First-principles data

HSE06 run on Co2AgCu (100) surface (I4/mmm), 8.9 Å film finished: work function = 4.10 eV
r2SCAN+SOC run on Zr3NbN3 (001) surface (Cmcm), 9.2 Å film finished: work function = 2.97 eV
PBEsol run on LaAuGe, (11-20) film, about 9 Å thick (on the ordered crystal's own axes), with Ag for the outermost Au finished: density of states within about 0.2 eV of the Fermi level = 0.696 states/eV per atom
PBEsol+DMFT run on Co4InO8 (001) surface (F-43m), 8.1 Å film finished: largest lasting moment of a d shell in the paramagnet = 0.923 μB, largest instantaneous moment of a d shell = 1.576 μB, mass enhancement of the quasiparticles = 2.538
TPSS run on Hf2Sn2S7Se (P3m1), neutral Hf vacancy (site 1 of 2), 36-atom cell, from the pure elements (remark: doubtful: it includes the strain energy of another functional's geometry) finished: formation energy = 7.05 eV
LDA run on CoNi4 (I4/m), (001) surface, 3.5 Å film finished: net magnetic moment = 0.90 μB/atom
r²SCAN run on ScPd5Al4 (P4/mmm), point defect Lu_Sc, 1 in 4 finished: substitution energy = 0.16 eV
r²SCAN run on Tl3BO3 (P63/m), Zn substituting for B, 1 in 4 finished: substitution energy = 4.43 eV